Calculations on substitutional zirconium on the vanadium site (Zr(V)) in V2Cr3 in I4/mmm, tetragonal (1/10 substitution) with HSE06 yield a density of states within about 0.4 eV of the Fermi level of 0.614 states/eV per atom.
With HISS, we obtain for a neutral W vacancy (site 4 of 4) in TaW4MoN6 in P3m1 (48-atom cell) a density of states within about 0.4 eV of the Fermi level of 0.423 states/eV per atom.